formula & space group & case & theory & remark & result \\
\hline
Cs₂Hg₂SnTe₄ & P1̄ & neutral vacant Cs site (Va_Cs), 36-atom cell, μi = μi(pure element) & HSE06 & doubtful: it includes the strain energy of another functional's geometry & formation energy 2.55 eV \\
PPt₃Se₄Y₈ & R3̄m & neutral Pt interstitial (Ptᵢ), 32-atom cell, μi = μi(pure element) & PBEsol & - & formation energy 0.62 eV \\
FeSi2 & P4/mmm & Cr substituting for Fe, 1 in 8 & HSE12 & - & DOS within ~0.4 eV of EF 0.101 states/eV per atom \\
Cr₂GeS₆V & R3 & - & PBEsol & - & magnetic moment 0.72 μB/atom \\
YVO4 & I41/amd & Cd substituting for V, 1 in 6 & DD-r2SCANH & - & theoretical HOMO-LUMO energy gap ΔEHL 2.720 eV; net spin magnetisation per cell 3 Bohr magnetons; highest spin magnetic moment among all atomic sites 0.646 Bohr magnetons \\
AlGa₂Rh₄Y & R3̄m & neutral vacant Rh site (Va_Rh) (14-fold site), 32-atom cell, μi = μi(pure element) & SOGGA & doubtful: it includes the strain energy of another functional's geometry & formation energy 2.34 eV \\
cubic Ba₂CaO₆W & - & (110) surface, film thickness 8.9 Å & r2SCAN+rVV10 & - & E_vac − E_VBM 5.47 eV \\
FeGaInO₄ & Imma & - & PBEsol+DMFT & - & largest local d moment surviving at long times in the paramagnet 3.854 Bohr magnetons; largest equal-time local magnetic moment of any d shell 3.875 Bohr magnetons \\
F₆Li₂Pt & P4₂/mnm & neutral vacant F site (Va_F) (site 1 of 2), supercell of 36 atoms & PBEsol & - & theoretical widest gap in the density of states around EF 1.030 eV; theoretical HOMO-LUMO energy gap ΔEHL 1.030 eV \\
Ba2Au & I4/mcm & - & PET-MAD-S 1.6 (machine-learned potential) & - & bulk elastic modulus 24 GPa \\
HfPV₂ & Cmcm & (100) surface, film thickness 8.3 Å & HSE06 & - & WF 3.43 eV \\
VO2 & Cmcm & (110) surface, 9.3 Å film & r2SCAN & - & magnetic moment 0.33 μB/atom \\
Ni3In2Se2 & R-3m & Te substituting for Se, 1 in 8 & PBEsol & - & energy of substitution 0.74 eV \\
N₅NbZr₄ & R3̄m & neutral vacant N site (Va_N) (site 3 of 3), supercell of 30 atoms & HSE12 & - & DOS within ~0.4 eV of EF 0.266 states/eV per atom \\
HfO₅Y₂ & C2/c & Nb-for-Hf substitution (Nb_Hf), 1/4 substitution & r2SCAN & - & net spin magnetisation per cell 1 Bohr magnetons; highest spin magnetic moment among all atomic sites 0.523 Bohr magnetons \\
Co2AsTe2 & P63/mmc & - & HSE06+D3(BJ) & doubtful: it includes the strain energy of another functional's geometry & heat of formation -0.22 eV/atom \\
Pd₂Zn₅ & - & (100) film, roughly 13 Å in thickness, outermost Zn sites occupied by Mg & r2SCAN & - & DOS within ~0.2 eV of EF 0.345 states/eV per atom \\
Se₄Zr₅ & I4/m & - & PBEsol & - & volume per atom 21.4 Å³ per atom \\
Al₂Ge₄Sr₃ & C2/m & (110) surface, film thickness 7.9 Å & PBEsol & - & surface formation energy 0.83 J/m^2 \\
CaLa2Pd2 & P4/mbm & - & PBEsol & - & theoretical band-gap energy 0.00 eV \\
Hf3Rh2NiGa3 & P-62m & (10-10) surface, 12.3 Å film & HSE06 & - & theoretical band-gap energy 0.00 eV \\
BaGa₆Pd & P4/mmm & - & HSE06 & - & DOS within ~0.4 eV of EF 0.258 states/eV per atom \\
Co₅Mn₃ & Pmm2 & - & PBEsol & doubtful & volume per atom 10.2 Å³ per atom \\
Ba₂Ga₂Pd & C2/m & (001) surface, film thickness 10.6 Å & HSE06 & - & theoretical band-gap energy 0.00 eV \\